Calculated properties

Compound	Space group	Functional	Mean atomic volume [Å3/atom]
half-Heusler PbAuLa	-	DFT-PBE	29.7
AgCa5Li2	P4/mmm	DFT-PBE	32.3